{"compound": "rhombohedral Y8BTe4Se3", "space_group": "R-3m", "system": "point defect I_Te (site 1 of 2), 1 of 8 replaced", "method": "r²SCAN", "density of states N(E) averaged over approximately EF ± 0.4 eV [states/eV per atom]": 0.362}
{"compound": "hexagonal Mg3Ru2Ga3", "space_group": "P-62m", "system": "point defect Pt_Ru, 1 of 6 replaced", "method": "r2SCAN+rVV10", "density of states N(E) averaged over approximately EF ± 0.4 eV [states/eV per atom]": 0.436}
{"compound": "rhombohedral Sc4Ir2Au", "space_group": "R-3m", "system": "point defect Nb_Sc (11-fold site), 1 of 16 replaced", "method": "r2SCAN-L", "density of states N(E) averaged over approximately EF ± 0.4 eV [states/eV per atom]": 0.585}
{"compound": "monoclinic HfNb2Si2C5", "space_group": "Cm", "system": "point defect Ta_Nb (site 2 of 2), 1 of 6 replaced", "method": "HSE06", "density of states N(E) averaged over approximately EF ± 0.4 eV [states/eV per atom]": 0.237}
{"compound": "tetragonal VRu3Si2", "space_group": "P4/mmm", "system": "point defect Ru_Si×, cell size N_atoms = 24", "method": "r2SCAN+rVV10", "remark": "doubtful", "density of states N(E) averaged over approximately EF ± 0.4 eV [states/eV per atom]": 0.520, "near-EF spin polarization [%]": 26.79, "total magnetization of the cell [μ_B]": 2.591, "maximum site-projected spin moment [μ_B]": 1.066}
{"compound": "cubic Nb2VMo", "space_group": "F-43m", "method": "vdW-DF-C09", "density of states N(E) averaged over approximately EF ± 0.4 eV [states/eV per atom]": 1.213}
{"compound": "orthorhombic Ti3Nb3Ir2", "space_group": "Pmm2", "system": "point defect Vac_Ti× (site 2 of 2), cell size N_atoms = 32", "method": "PBEsol", "density of states N(E) averaged over approximately EF ± 0.4 eV [states/eV per atom]": 0.908}
{"compound": "Ru2FeAl", "space_group": "R-3m", "system": "Au substituting for Ru, 1 in 16", "method": "PBEsol", "density of states N(E) averaged over approximately EF ± 0.4 eV [states/eV per atom]": 0.745, "near-EF spin polarization [%]": 4.27, "total magnetization of the cell [μ_B]": 0.428, "maximum site-projected spin moment [μ_B]": 2.831}
{"compound": "trigonal Ta3W2Mo4", "space_group": "P-3m1", "system": "point defect Vac_Mo× (next to 4 Ta and 4 W), cell size N_atoms = 36", "method": "r²SCAN", "density of states N(E) averaged over approximately EF ± 0.4 eV [states/eV per atom]": 0.538}
{"compound": "orthorhombic HfWSi", "space_group": "Pnma", "system": "point defect Bi_Si, 1 of 8 replaced", "method": "PBEsol", "density of states N(E) averaged over approximately EF ± 0.4 eV [states/eV per atom]": 0.458}
{"compound": "tetragonal YbBi2O4Br", "space_group": "P4/mmm", "system": "point defect Br_i×, cell size N_atoms = 32", "method": "mTASK", "density of states N(E) averaged over approximately EF ± 0.4 eV [states/eV per atom]": 0.309}
{"compound": "rhombohedral Ta5W2", "space_group": "R-3m", "system": "point defect Vac_W×, cell size N_atoms = 28", "method": "PBEsol", "density of states N(E) averaged over approximately EF ± 0.4 eV [states/eV per atom]": 0.966}
{"compound": "triclinic MgHfZn11", "space_group": "P-1", "system": "point defect Ga_Zn (next to 10 Zn), 1 of 22 replaced", "method": "r²SCAN", "density of states N(E) averaged over approximately EF ± 0.4 eV [states/eV per atom]": 0.220}
{"compound": "tetragonal V3Mo5", "space_group": "P4/mmm", "system": "point defect Ti_V (site 2 of 2), 8.33% Ti doping", "method": "mBEEF", "density of states N(E) averaged over approximately EF ± 0.4 eV [states/eV per atom]": 0.652}
{"compound": "D019 WIr3", "system": "point defect Cr_W, 1 of 6 replaced", "method": "HSE06", "density of states N(E) averaged over approximately EF ± 0.4 eV [states/eV per atom]": 0.368, "near-EF spin polarization [%]": 9.71, "total magnetization of the cell [μ_B]": 3.068, "maximum site-projected spin moment [μ_B]": 3.063}
{"compound": "tetragonal Ca2PdZn4Si3", "space_group": "P-4m2", "system": "point defect Au_Zn (site 3 of 3), 1 of 12 replaced", "method": "r²SCAN", "density of states N(E) averaged over approximately EF ± 0.4 eV [states/eV per atom]": 0.297}
{"compound": "Ag9Ge2O8I", "space_group": "C2/m", "system": "Cl substituting for O (site 3 of 3), 1 in 16", "method": "r²SCAN", "density of states N(E) averaged over approximately EF ± 0.4 eV [states/eV per atom]": 0.053}
{"compound": "tetragonal LaYAgZn", "space_group": "P4mm", "method": "r2SCAN+SOC", "density of states N(E) averaged over approximately EF ± 0.4 eV [states/eV per atom]": 0.857}
{"compound": "Rh8Al7Sb", "space_group": "Fd-3m", "system": "far pair", "method": "vdW-DF-cx", "density of states N(E) averaged over approximately EF ± 0.4 eV [states/eV per atom]": 0.542}
{"compound": "cubic Co", "space_group": "Fm-3m", "system": "point defect Hf_Co, 3.7% Hf doping", "method": "v2-sregTM", "density of states N(E) averaged over approximately EF ± 0.4 eV [states/eV per atom]": 0.951, "near-EF spin polarization [%]": -66.81, "total magnetization of the cell [μ_B]": 43.3, "maximum site-projected spin moment [μ_B]": 1.831}
{"compound": "trigonal Ba3Cu4P4", "space_group": "P-3m1", "system": "point defect Zr_Ba (site 2 of 2), 1 of 9 replaced", "method": "r2SCAN+SOC", "density of states N(E) averaged over approximately EF ± 0.4 eV [states/eV per atom]": 0.346}
{"compound": "CaTi2O4", "space_group": "Cmcm", "system": "Se substituting for O (next to 2 Ca and 3 Ti), 1 in 24", "method": "r²SCAN", "density of states N(E) averaged over approximately EF ± 0.4 eV [states/eV per atom]": 0.422}
{"compound": "Sc3Ti5N8", "space_group": "R-3m", "method": "LDA+U", "density of states N(E) averaged over approximately EF ± 0.4 eV [states/eV per atom]": 0.336}
{"compound": "cubic PtPdAuBi", "space_group": "F-43m", "system": "point defect Vac_Pd×, cell size N_atoms = 32", "method": "TM", "remark": "doubtful", "density of states N(E) averaged over approximately EF ± 0.4 eV [states/eV per atom]": 0.392}
{"compound": "Pt9InSn2", "space_group": "P4/mmm", "system": "Au substituting for Pt (site 3 of 4), 1 in 36", "method": "vdW-DF2", "density of states N(E) averaged over approximately EF ± 0.4 eV [states/eV per atom]": 0.429}
{"compound": "tetragonal RhCu", "space_group": "I4_1/amd", "system": "point defect Cu_Rh×, cell size N_atoms = 32", "method": "PBEsol", "density of states N(E) averaged over approximately EF ± 0.4 eV [states/eV per atom]": 1.153}
{"compound": "V3Pt4Ni", "space_group": "Pmmm", "system": "neutral Pt vacancy (next to 4 Ni, 4 Pt and 4 V), 32-atom cell", "method": "HSE06", "density of states N(E) averaged over approximately EF ± 0.4 eV [states/eV per atom]": 0.651}
{"compound": "orthorhombic Ti3NbGe8", "space_group": "C222", "system": "point defect Hf_Nb, 1 of 4 replaced", "method": "r2SCAN+SOC", "density of states N(E) averaged over approximately EF ± 0.4 eV [states/eV per atom]": 0.304}
{"compound": "Sr2MgAl7", "space_group": "P-4m2", "method": "r²SCAN", "density of states N(E) averaged over approximately EF ± 0.4 eV [states/eV per atom]": 0.235}
{"compound": "tetragonal TaNb2MoCo12", "space_group": "I4mm", "system": "point defect Mo_Nb× (site 1 of 2), cell size N_atoms = 32", "method": "SOGGA", "density of states N(E) averaged over approximately EF ± 0.4 eV [states/eV per atom]": 0.997}
{"compound": "PbRu2ZrO6", "space_group": "R3", "method": "PBEsol", "density of states N(E) averaged over approximately EF ± 0.4 eV [states/eV per atom]": 0.587, "near-EF spin polarization [%]": -33.51, "maximum site-projected spin moment [μ_B]": 0.637}
{"compound": "orthorhombic MnSn4", "space_group": "Fmmm", "system": "point defect O_i×, cell size N_atoms = 30", "method": "LDA", "density of states N(E) averaged over approximately EF ± 0.4 eV [states/eV per atom]": 0.708, "near-EF spin polarization [%]": -0.15, "total magnetization of the cell [μ_B]": 0.128, "maximum site-projected spin moment [μ_B]": 2.668}